A neutral B vacancy in WB4 (space group Immm) (under +1.5% of biaxial strain in the (001) plane, 40-atom cell, W-rich) was studied in DFT-PBEsol, where its formation energy equals 2.33 eV.
Within DFT (LDA), a sheet of ordered AlSe<sub>0.5</sub>S<sub>0.5</sub> (space group No. 186) (number of layers: 1) is found to have a formation enthalpy of -0.82 eV/atom.
Within DFT-PBE, ordered PtSe<sub>0.5</sub>Te<sub>1.5</sub>(010) surface (space group No. 8) (6.0 Å thin film) is found to have a DOS within ~0.2 eV of E<sub>F</sub> of 0.444 states/eV per atom.
Within LDA+SOC, Al substituting for Si (site 1 of 4) in HfTi3Si4 (space group Pm) (25% Al) is found to have a DOS within ~0.4 eV of E<sub>F</sub> of 0.512 states/eV per atom.
Within r2SCAN+rVV10, the (100) surface of SnGe (space group C2/m) (16.1 Å film) (remark: doubtful: it includes the strain energy of another functional's geometry) is found to have a surface formation energy of 0.59 J/m².
A sheet of In<sub>3</sub>GaSeS<sub>3</sub> was studied in DFT-HSE06 (remark: doubtful), where its EA equals 4.00 eV.
IrSbTe(100) surface (space group No. 29) (9.6 Å thin film) was studied in revPBE, where its EA equals 4.58 eV.
Within PBE+D3(BJ), SbAsP<sub>2</sub> (space group No. 1) is found to have a frequency of the highest optical mode at Γ in the computed cell of 335.2 cm⁻¹ and a mixing enthalpy with respect to Cmc21 AsP and Cmc21 SbP of 17.06 meV/atom.